Crystal & Space group & Theory & Volume [Å³ per atom] \\
\hline
Mg$_{4}$PBr$_{5}$ & P$\bar{6}$2m & PET-OMAD-S (machine-learned potential) & 27.9 \\